DFT results

Within HSE06 hybrid DFT, a Si dangling bond (backed by two O and one Si) with added H near the interface of SiO2 on Si(111) (1.4 Å from interface 1 on the amorphous SiO<sub>2</sub> side) (remark: one site in one model; a lower structure may be missing; this method missed its lab check) is found to have an energy released on trapping interstitial hydrogen from 9.0 Å inside the silicon (positive if bound, Fermi energy at the silicon valence band top) of 1.76 eV, a binding energy relative to interstitial H at a depth of 9.0 Å in the Si (positive if bound) with the Fermi level at Si midgap of 2.89 eV and an E<sub>b</sub> (relative to H_i at 9.0 Å depth in Si, E<sub>F</sub> = E<sub>C</sub> of Si, positive if bound) of 2.89 eV.